Q: What does HSE06 on r2SCAN geometries give for an O atom (bonded to 2 In and 1 Ga; 2.77 Å from the defect) at interstitial H (charge -1; as a hydroxyl; nearest metals Zn at 2.4 Å, In at 2.6 Å, In at 2.6 Å, In at 2.9 Å and Zn at 3.2 Å) in a-InGaZnO4 at a low density of 4.75 g/cm³ (remark: such values missed their lab check; a learned potential made the glass; it may ionize in a larger cell; metals trap two of the electrons, and in HSE06 such forms are almost never as stable as charge +1)?
A: The quadrupole coupling C_Q of ¹⁷O is 5.66 MHz.